{"formula": "the gas-phase dissociative ionization e⁻ + InH2Cl → InHCl + H⁺ + 2 e⁻", "xc": "PBE0-D3(BJ)//ωB97X-D3(BJ)", "remark": "not checked against measurements", "reaction threshold energy from thermochemistry at 0 K [eV]": 16.43}
{"formula": "dissociative electron capture by gaseous SeOCl to give SeO⁻ and atomic chlorine", "xc": "PBE0-D3(BJ)//ωB97X-D3(BJ)", "remark": "not checked against measurements", "reaction threshold energy from thermochemistry at 0 K [eV]": 0.98}